{"formula": "cubic PdPtSb", "sg": "F-43m", "xc": "PET-MAD-S 1.6 (machine-learned potential)", "elastic constant C11 [GPa]": 146.8, "elastic constant C12 [GPa]": 152.5, "elastic constant C44 [GPa]": -4.49}
{"formula": "rhombohedral As₂TeZn", "sg": "R3m", "xc": "HSE06+D3(BJ)", "computed smallest direct gap [eV]": 1.053}